Simulation summary

Calculations on LaTe on Si(001) with DFT (r2SCAN) yield an interfacial energy σ of 0.72 J/m2.